Calculated properties

Within PET-OMat-S (machine-learned potential), Mn2CuAl2Ga (space group I4/mmm) is found to have a lowest optical phonon at the zone centre (negative if imaginary) of 102.3 cm⁻¹. C18H12N4 (space group P-1) (at 1.5 GPa) was studied in HSE06+D3(BJ), where its theoretical smallest direct gap equals 2.017 eV.